Calculated properties

According to r2SCAN + Landauer transport, the bcc W(110) / 1 atomic plane of bcc Ta(110) / bcc W(110) junction (from bottom to top, strain no more than 2.7%, close-packed rows aligned) (remark: this method missed its lab check on sharp joins of pure metals; an idealized interface) has a resistance-area product of 0.792 fΩ m², a mean electron reflection probability of 38.2 % and an area-normalized Landauer conductance of 0.4826 ×10¹⁵ S/m². At the rev-vdW-DF2 level, SiH2N(C(CH3)(NCH(CH3)2))(CH(CH3)2) adsorbed on Ni/Si-terminated NiSi(010) (axes b < a < c) shows a nearest-neighbour C_ads–Si_surf distance of 2.02 angstrom, a nearest-neighbour N_ads–Si_surf distance of 1.75 angstrom, a nearest-neighbour Si_ads–Ni_surf distance of 2.27 angstrom, a nearest-neighbour H_ads–Ni_surf distance of 1.64 angstrom, a C–C bond length in the adsorbate of 1.53 angstrom and a maximum C-N bond length within the adsorbate of 1.50 angstrom. According to r2SCAN-D4//ωB97X-D3(BJ), the gas-phase dissociative electron attachment e⁻ + ZnMe(OH) → Zn(OH)⁻ + CH3 (remark: not checked against measurements) has a 0 K thermochemical threshold energy of 1.56 eV. At the transition-state theory on rev-vdW-DF2//r2SCAN+rVV10 level, (cyclopentadienyl)tris(dimethylamido)hafnium adsorbed on a full inhibitor layer of CF3COOH (bound by CF3COOH → C2O2F3* + ½ H2; 6.3 per nm²) on bare Ru(0001) slab (at a gas pressure of 10 Pa, in a 1.57 nm² simulation cell) (remark: not checked against measurements; the adsorbed precursor is ionized, so this holds only at about one per cell; with estimated vibrations) shows a log10(equilibrium coverage) of the molecularly adsorbed species at 250 °C, as a fraction of sites and with reactions neglected of -8.7. At the harmonic transition-state theory on optB88-vdW//rev-vdW-DF2 level, the surface reaction SiH$_2$Br$_2$_ads → SiHBr$_2$_ads + H_ads on C54-type TiSi$_2$(131) terminated by both Si and Ti atoms (axis convention a < b < c) (remark: the same calculation in rev-vdW-DF2 missed its lab check on barriers; an adsorbate has partly split; the barrier may be too low, as DFT didn't follow the whole path; it probably has a faster way to split) shows a 200 °C forward rate constant, log10(k/s⁻¹) of 9.5, a 300 °C forward rate constant, log10(k/s⁻¹) of 10.2 and a 400 °C forward rate constant, log10(k/s⁻¹) of 10.7. At the HSE06//r2SCAN+rVV10 level, a rearranged form of amorphous HfO2 with F, after adsorbing 6.7 HF per nm² (1.20 nm² cell) (remark: a rebuilt layer, which a real surface needn't reach; one patch of a glass that a learned potential made) shows a shift of the vacuum level from the unmodified surface, relative to the potential deep in the slab of -0.56 eV. At the HSE06 on r2SCAN geometries level, a Zn atom (bonded to 4 O; 2.61 Å from the defect) at interstitial H (charge +1; as a hydroxyl; nearest metals In at 2.6 Å, Zn at 2.6 Å, In at 2.6 Å, Ga at 2.7 Å and Zn at 2.9 Å) in melt-quenched amorphous InGaZnO$_4$ (quench rate 3 K/ps) (remark: such values missed their lab check; a learned potential made the glass; includes a lasting rearrangement of the glass) shows a zinc-67 quadrupolar coupling C_Q of 16.9 MHz. At the RPBE + Boltzmann transport level, Heusler Rh$_2$CuSn (remark: the same calculation in r2SCAN missed its lab check) shows a carrier mean free path of the electrons at 295 K, as the ρλ product over the electron-phonon resistivity of 26.0 nm and a current-weighted electron mean free path at 295 K of 31.1 nm.